Formula, Case, Theory, Remark, Result
gas-phase reaction CF3OCHF2⁻ (weakly bound complex) → CHF2OCF2 + F⁻, parent molecule: difluoromethyl trifluoromethyl ether, ωB97M-V//ωB97X-D3(BJ), not checked against measurements, dissociation energy D_0 2.59 eV
O interstitial in amorphous In-Zn-O (In:Zn = 1:1), "Fermi level at the conduction band minimum, against ½O2", DD-PBE0, "a learned potential made the glass; not checked against measurements, and a related check on crystals missed", "root-mean-square deviation of the formation energy from its site average, charge 0 0.19 eV; root-mean-square deviation of the formation energy from its site average, charge -2 0.25 eV"
amorphous AlN, "one N2 molecule, at one cell's lowest site, centred 2.49 Å from the nearest atom of the undisturbed glass, closest contact N to Al 2.07 Å", PBE0-D3(BJ) on r²SCAN+rVV10 geometries, "not checked against measurements; a learned potential made the glass; for the intact gas, which may also react with the glass; the gas is partly an ion, which semilocal DFT favours", incorporation energy relative to the isolated gas species (negative if bound) 1.52 eV
gas-phase reaction WCl5(OMe) → WCl5 + OMe, -, a collision-limit estimate on ωB97M(2)//PBE0-D3(BJ), not checked against measurements; spin-orbit coupling is treated only roughly, "log10(k∞,max/s⁻¹) at 200 °C -11.8; log10(k∞,max/s⁻¹) at 300 °C -6.5; log10(k∞,max/s⁻¹) at 400 °C -2.8"